- splitting of BH₂OH* into co-products BH₂* and OH* on the (110) face of molybdenum: harmonic transition-state theory on r2SCAN+rVV10//rev-vdW-DF2 (remark: the same calculation in rev-vdW-DF2 missed its lab check on barriers) base-10 logarithm of the forward reaction rate constant in s⁻¹ at 200 °C 6.0, base-10 logarithm of the forward reaction rate constant in s⁻¹ at 300 °C 7.3, base-10 logarithm of the forward reaction rate constant in s⁻¹ at 400 °C 8.2, log10 of the reverse rate constant in s⁻¹ at 300 °C, per site at unit coverages 2.7, log10 of the reactive sticking coefficient at 300 °C 0.0
- reaction SiCH₃(a) → CH₃(a) + Si(a) on NiSi₂(111) (Si termination): harmonic transition-state theory on optB88-vdW//rev-vdW-DF2 (remark: the same calculation in rev-vdW-DF2 missed its lab check on barriers) base-10 logarithm of the forward reaction rate constant in s⁻¹ at 200 °C 2.3, base-10 logarithm of the forward reaction rate constant in s⁻¹ at 300 °C 4.1, base-10 logarithm of the forward reaction rate constant in s⁻¹ at 400 °C 5.4, log10 of the reverse rate constant in s⁻¹ at 300 °C, per site at unit coverages -0.2
- loss of one H atom from adsorbed BH₂F to the Rh(111) surface, leaving BHF* and H*: harmonic transition-state theory on RPBE//rev-vdW-DF2 (remark: the path may rise further; only an estimate, as no saddle converged; further bonds break past the saddle) base-10 logarithm of the forward reaction rate constant in s⁻¹ at 200 °C 12.3, base-10 logarithm of the forward reaction rate constant in s⁻¹ at 300 °C 12.3, base-10 logarithm of the forward reaction rate constant in s⁻¹ at 400 °C 12.2, log10 of the reverse rate constant in s⁻¹ at 300 °C, per site at unit coverages 6.8, log10 of the reactive sticking coefficient at 300 °C -1.7
- elementary step *Ru(tmm)(CO) → *Ru(CO) + *tmm over Ru(101̄5), tmm: trimethylenemethane: harmonic transition-state theory on r2SCAN+rVV10//rev-vdW-DF2 (remark: the same calculation in rev-vdW-DF2 missed its lab check on barriers) base-10 logarithm of the forward reaction rate constant in s⁻¹ at 200 °C 5.3, base-10 logarithm of the forward reaction rate constant in s⁻¹ at 300 °C 6.8, base-10 logarithm of the forward reaction rate constant in s⁻¹ at 400 °C 7.8, log10 of the reverse rate constant in s⁻¹ at 300 °C, per site at unit coverages 6.6
- formation of Ta(HBr)(NH₂)* from Ta(NH₃)Br* on the N-terminated (101̄1) facet of ε-phase TaN: harmonic transition-state theory on rev-vdW-DF2 (remark: this method missed its lab check on barriers) base-10 logarithm of the forward reaction rate constant in s⁻¹ at 200 °C -5.8, base-10 logarithm of the forward reaction rate constant in s⁻¹ at 300 °C -2.5, base-10 logarithm of the forward reaction rate constant in s⁻¹ at 400 °C -0.1, common logarithm of the rate constant of the back reaction in s⁻¹ at 300 °C 9.5
- the reaction SiCl2I* → SiCl2* + I* on Ni/Si-terminated NiSi(111): harmonic transition-state theory on rev-vdW-DF2 (remark: this method missed its lab check on barriers) base-10 logarithm of the forward reaction rate constant in s⁻¹ at 200 °C 11.8, base-10 logarithm of the forward reaction rate constant in s⁻¹ at 300 °C 11.9, base-10 logarithm of the forward reaction rate constant in s⁻¹ at 400 °C 12.1, log10 of the reverse rate constant in s⁻¹ at 300 °C, per site at unit coverages 6.5
- the reaction TiF2* → TiF* + F* on Si/Ti-terminated C54-TiSi2(131) (axes a < b < c): harmonic transition-state theory on r2SCAN+rVV10//rev-vdW-DF2 (remark: the same calculation in rev-vdW-DF2 missed its lab check on barriers; the saddle has no imaginary mode on a rigid slab; the surface itself rearranges) base-10 logarithm of the forward reaction rate constant in s⁻¹ at 200 °C 1.1, base-10 logarithm of the forward reaction rate constant in s⁻¹ at 300 °C 3.2, base-10 logarithm of the forward reaction rate constant in s⁻¹ at 400 °C 4.6, log10 of the reverse rate constant in s⁻¹ at 300 °C, per site at unit coverages 11.1
- Mo(NH)F₂* dissociation to Mo(NH)F* and F* on the Mo/N termination of β-Mo₂N(001): harmonic transition-state theory on r2SCAN+rVV10//rev-vdW-DF2 (remark: the same calculation in rev-vdW-DF2 missed its lab check on barriers) base-10 logarithm of the forward reaction rate constant in s⁻¹ at 200 °C 8.0, base-10 logarithm of the forward reaction rate constant in s⁻¹ at 300 °C 8.9, base-10 logarithm of the forward reaction rate constant in s⁻¹ at 400 °C 9.4, log10 of the reverse rate constant in s⁻¹ at 300 °C, per site at unit coverages 8.0
- the reaction SiH4* + Cl* → SiH3* + HCl* on Si-terminated NbSi2(10-12): harmonic transition-state theory on rev-vdW-DF2 (remark: this method missed its lab check on barriers; only an estimate, as no saddle converged) log10 of the forward reaction rate per site in s⁻¹ at unit coverages and 200 °C -0.5, log10 of the forward reaction rate per site in s⁻¹ at unit coverages and 300 °C 2.1, log10 of the forward reaction rate per site in s⁻¹ at unit coverages and 400 °C 3.8, log10 of the reverse rate constant in s⁻¹ at 300 °C, per site at unit coverages 10.3
- reaction SiCl2N(C(CH3)(NCH3))(CH3)* → SiClN(C(CH3)(NCH3))(CH3)* + Cl* on Sc/Si-terminated ScSi(010) (axes c < a < b): harmonic transition-state theory on rev-vdW-DF2 (remark: this method missed its lab check on barriers) base-10 logarithm of the forward reaction rate constant in s⁻¹ at 200 °C 10.8, base-10 logarithm of the forward reaction rate constant in s⁻¹ at 300 °C 11.1, base-10 logarithm of the forward reaction rate constant in s⁻¹ at 400 °C 11.3
- loss of one H atom from adsorbed CH₃C(CH)NC to the Ni(111) surface, leaving CH₃C(C)NC* and H*: harmonic transition-state theory on rev-vdW-DF2 (remark: this method missed its lab check on barriers) base-10 logarithm of the forward reaction rate constant in s⁻¹ at 200 °C 10.2, base-10 logarithm of the forward reaction rate constant in s⁻¹ at 300 °C 10.7, base-10 logarithm of the forward reaction rate constant in s⁻¹ at 400 °C 11.0, log10 of the reverse rate constant in s⁻¹ at 300 °C, per site at unit coverages 8.1
- Cl atom transfer from adsorbed SiCl₂I to the Si-terminated (112) surface of tetragonal WSi₂, leaving SiClI*: harmonic transition-state theory on rev-vdW-DF2 (remark: this method missed its lab check on barriers; the saddle has no imaginary mode on a rigid slab) base-10 logarithm of the forward reaction rate constant in s⁻¹ at 200 °C 11.7, base-10 logarithm of the forward reaction rate constant in s⁻¹ at 300 °C 11.8, base-10 logarithm of the forward reaction rate constant in s⁻¹ at 400 °C 11.8, log10 of the reverse rate constant in s⁻¹ at 300 °C, per site at unit coverages 7.7
- TiSi(210) surface reaction CH₃Br* → CH₃* + Br* (Si-terminated slab, cell edges b < c < a): harmonic transition-state theory on r2SCAN+rVV10//rev-vdW-DF2 (remark: the same calculation in rev-vdW-DF2 missed its lab check on barriers) base-10 logarithm of the forward reaction rate constant in s⁻¹ at 200 °C 3.7, base-10 logarithm of the forward reaction rate constant in s⁻¹ at 300 °C 5.2, base-10 logarithm of the forward reaction rate constant in s⁻¹ at 400 °C 6.3, log10 of the reverse rate constant in s⁻¹ at 300 °C, per site at unit coverages -4.4, log10 of the reactive sticking coefficient at 300 °C -3.0
- elementary step AlFI₂* → AlFI* + I* at the Al/Ir-terminated (110) surface of IrAl: harmonic transition-state theory on optB88-vdW//rev-vdW-DF2 (remark: the same calculation in rev-vdW-DF2 missed its lab check on barriers) base-10 logarithm of the forward reaction rate constant in s⁻¹ at 200 °C 11.9, base-10 logarithm of the forward reaction rate constant in s⁻¹ at 300 °C 12.0, base-10 logarithm of the forward reaction rate constant in s⁻¹ at 400 °C 12.0, log10 of the reverse rate constant in s⁻¹ at 300 °C, per site at unit coverages 12.1, log10 of the reactive sticking coefficient at 300 °C 0.0
- splitting of CH₂NH₂* into co-products CH₂* and NH₂* on the (111) face of iridium: harmonic transition-state theory on r2SCAN+rVV10//rev-vdW-DF2 (remark: the same calculation in rev-vdW-DF2 missed its lab check on barriers) base-10 logarithm of the forward reaction rate constant in s⁻¹ at 200 °C -5.7, base-10 logarithm of the forward reaction rate constant in s⁻¹ at 300 °C -2.2, base-10 logarithm of the forward reaction rate constant in s⁻¹ at 400 °C 0.2, log10 of the reverse rate constant in s⁻¹ at 300 °C, per site at unit coverages -1.0
- reaction Al(Cp)* → Al* + (Cp)* on Al-terminated θ-CuAl2(001): harmonic transition-state theory on rev-vdW-DF2 (remark: this method missed its lab check on barriers; no saddle was found on the path) base-10 logarithm of the forward reaction rate constant in s⁻¹ at 200 °C 6.2, base-10 logarithm of the forward reaction rate constant in s⁻¹ at 300 °C 7.3, base-10 logarithm of the forward reaction rate constant in s⁻¹ at 400 °C 8.0, log10 of the reverse rate constant in s⁻¹ at 300 °C, per site at unit coverages 4.0, log10 of the reactive sticking coefficient at 300 °C 0.0
- reaction Al(CH3CH(CH2)CH3)2* + TiCpCl3* → Al(CH3CH(CH2)CH3)2Cl* + TiCpCl2* on Al-terminated Al3Ti(110): harmonic transition-state theory on RPBE//rev-vdW-DF2 (remark: the program warned about an electronic state; a lower minimum lies just before the saddle) log10 of the forward reaction rate per site in s⁻¹ at unit coverages and 200 °C 5.4, log10 of the forward reaction rate per site in s⁻¹ at unit coverages and 300 °C 6.4, log10 of the forward reaction rate per site in s⁻¹ at unit coverages and 400 °C 7.1
- the reaction CH2CC* → CHCC* + H* on Si-terminated PtSi(011) (axes b < a < c): harmonic transition-state theory on r2SCAN+rVV10//rev-vdW-DF2 (remark: the same calculation in rev-vdW-DF2 missed its lab check on barriers; the barrier may be too low, as DFT didn't follow the whole path) base-10 logarithm of the forward reaction rate constant in s⁻¹ at 200 °C -4.8, base-10 logarithm of the forward reaction rate constant in s⁻¹ at 300 °C -1.7, base-10 logarithm of the forward reaction rate constant in s⁻¹ at 400 °C 0.5, log10 of the reverse rate constant in s⁻¹ at 300 °C, per site at unit coverages 3.3
- process Ti(NH₂)F₂(a) → Ti(HF)(NH)F(a) at the N/Ti-terminated TiN(100) surface: harmonic transition-state theory on RPBE//rev-vdW-DF2 (remark: only an estimate, as no saddle converged) base-10 logarithm of the forward reaction rate constant in s⁻¹ at 200 °C -8.1, base-10 logarithm of the forward reaction rate constant in s⁻¹ at 300 °C -4.2, base-10 logarithm of the forward reaction rate constant in s⁻¹ at 400 °C -1.4, common logarithm of the rate constant of the back reaction in s⁻¹ at 300 °C 12.6
- the reaction Mo(cyclo[CCHCHCHCH])(Cp)* → Mo(Cp)* + cyclo[CCHCHCHCH]* on Si-terminated Mo3Si(110): harmonic transition-state theory on optB88-vdW//rev-vdW-DF2 (remark: the same calculation in rev-vdW-DF2 missed its lab check on barriers) base-10 logarithm of the forward reaction rate constant in s⁻¹ at 200 °C 3.6, base-10 logarithm of the forward reaction rate constant in s⁻¹ at 300 °C 5.3, base-10 logarithm of the forward reaction rate constant in s⁻¹ at 400 °C 6.4, log10 of the reverse rate constant in s⁻¹ at 300 °C, per site at unit coverages 2.4
- the reaction CH3NCCH2* → CH3NC* + CH2* on Si-terminated MnP-type RhSi(011) (axes b < a < c): harmonic transition-state theory on rev-vdW-DF2 (remark: this method missed its lab check on barriers) base-10 logarithm of the forward reaction rate constant in s⁻¹ at 200 °C 0.0, base-10 logarithm of the forward reaction rate constant in s⁻¹ at 300 °C 2.3, base-10 logarithm of the forward reaction rate constant in s⁻¹ at 400 °C 4.0, log10 of the reverse rate constant in s⁻¹ at 300 °C, per site at unit coverages 8.9, log10 of the reactive sticking coefficient at 300 °C 0.0
- reaction (Cp)* → cyclo[CCHCHCHCH]* + H* on Al/Ni-terminated NiAl(110) precovered with 12.8 Al per nm², lateral cell area: 0.94 nm²: harmonic transition-state theory on RPBE//rev-vdW-DF2 (remark: the surface itself rearranges) base-10 logarithm of the forward reaction rate constant in s⁻¹ at 200 °C -5.8, base-10 logarithm of the forward reaction rate constant in s⁻¹ at 300 °C -2.6, base-10 logarithm of the forward reaction rate constant in s⁻¹ at 400 °C -0.3
- reaction Al(CH3CH(CH2)CH3)3Cl* + Ti(N(CH3)2)2Cl* → Ti(CH3CH(CH2)CH3)(N(CH3)2)2Cl* + Al(CH3CH(CH2)CH3)2Cl* on Al-terminated γ-TiAl(110): harmonic transition-state theory on rev-vdW-DF2 (remark: this method missed its lab check on barriers; a lower minimum lies just before the saddle) log10 of the forward reaction rate per site in s⁻¹ at unit coverages and 200 °C -5.6, log10 of the forward reaction rate per site in s⁻¹ at unit coverages and 300 °C -2.5, log10 of the forward reaction rate per site in s⁻¹ at unit coverages and 400 °C -0.4
- elementary step CH₃CH* → CH₃C* + H* at the Al/Co-terminated (110) surface of CoAl: harmonic transition-state theory on optB88-vdW//rev-vdW-DF2 (remark: the same calculation in rev-vdW-DF2 missed its lab check on barriers) base-10 logarithm of the forward reaction rate constant in s⁻¹ at 200 °C 13.0, base-10 logarithm of the forward reaction rate constant in s⁻¹ at 300 °C 12.9, base-10 logarithm of the forward reaction rate constant in s⁻¹ at 400 °C 12.9, log10 of the reverse rate constant in s⁻¹ at 300 °C, per site at unit coverages 5.2
- reaction CoO(iPr-amd)* → CoO* + iPr-amd* on Co(0001), iPr-amd: N,N'-diisopropylacetamidinate: harmonic transition-state theory on RPBE//rev-vdW-DF2 base-10 logarithm of the forward reaction rate constant in s⁻¹ at 200 °C 1.4, base-10 logarithm of the forward reaction rate constant in s⁻¹ at 300 °C 3.4, base-10 logarithm of the forward reaction rate constant in s⁻¹ at 400 °C 4.8, log10 of the reverse rate constant in s⁻¹ at 300 °C, per site at unit coverages 7.8
- the reaction CH3C* → CH3* + C* on Cu(111): harmonic transition-state theory on rev-vdW-DF2 (remark: this method missed its lab check on barriers) base-10 logarithm of the forward reaction rate constant in s⁻¹ at 200 °C -11.8, base-10 logarithm of the forward reaction rate constant in s⁻¹ at 300 °C -7.5, base-10 logarithm of the forward reaction rate constant in s⁻¹ at 400 °C -4.4, log10 of the reverse rate constant in s⁻¹ at 300 °C, per site at unit coverages 8.6
- the reaction Ru(CH3C(O)CC(CH3)O)(acac)* → Ru(acac)* + CH3C(O)CC(CH3)O* on Al-terminated RuAl(100), acac: acetylacetonate: harmonic transition-state theory on r2SCAN+rVV10//rev-vdW-DF2 (remark: the same calculation in rev-vdW-DF2 missed its lab check on barriers; the barrier may be far too high, as the path may not begin at the reactant's lowest pose) base-10 logarithm of the forward reaction rate constant in s⁻¹ at 200 °C -14.2, base-10 logarithm of the forward reaction rate constant in s⁻¹ at 300 °C -9.1, base-10 logarithm of the forward reaction rate constant in s⁻¹ at 400 °C -5.6, log10 of the reverse rate constant in s⁻¹ at 300 °C, per site at unit coverages -4.2
- elementary step CH₃CCH* → CH₃CC* + H* at the Al/Sc-terminated (111) surface of Al₃Sc: harmonic transition-state theory on RPBE//rev-vdW-DF2 base-10 logarithm of the forward reaction rate constant in s⁻¹ at 200 °C -0.7, base-10 logarithm of the forward reaction rate constant in s⁻¹ at 300 °C 1.8, base-10 logarithm of the forward reaction rate constant in s⁻¹ at 400 °C 3.5, log10 of the reverse rate constant in s⁻¹ at 300 °C, per site at unit coverages 6.0, log10 of the reactive sticking coefficient at 300 °C -3.3
- the reaction NH3* + I* → NH2* + HI* on Si-terminated hexagonal MoSi2(10-11): harmonic transition-state theory on RPBE//rev-vdW-DF2 (remark: the surface itself rearranges) log10 of the forward reaction rate per site in s⁻¹ at unit coverages and 200 °C -0.9, log10 of the forward reaction rate per site in s⁻¹ at unit coverages and 300 °C 1.5, log10 of the forward reaction rate per site in s⁻¹ at unit coverages and 400 °C 3.2
- loss of one H atom from adsorbed NHN to the W(110) surface, leaving N₂* and H*: harmonic transition-state theory on rev-vdW-DF2 (remark: this method missed its lab check on barriers) base-10 logarithm of the forward reaction rate constant in s⁻¹ at 200 °C 2.4, base-10 logarithm of the forward reaction rate constant in s⁻¹ at 300 °C 4.3, base-10 logarithm of the forward reaction rate constant in s⁻¹ at 400 °C 5.7, log10 of the reverse rate constant in s⁻¹ at 300 °C, per site at unit coverages -0.4
- elementary step SiH₃Cl* → SiH₂Cl* + H* on the Si-terminated (011) surface of IrSi (axes b < a < c): harmonic transition-state theory on rev-vdW-DF2 (remark: this method missed its lab check on barriers) base-10 logarithm of the forward reaction rate constant in s⁻¹ at 200 °C 11.9, base-10 logarithm of the forward reaction rate constant in s⁻¹ at 300 °C 11.8, base-10 logarithm of the forward reaction rate constant in s⁻¹ at 400 °C 11.8, log10 of the reverse rate constant in s⁻¹ at 300 °C, per site at unit coverages -1.1, log10 of the reactive sticking coefficient at 300 °C -0.3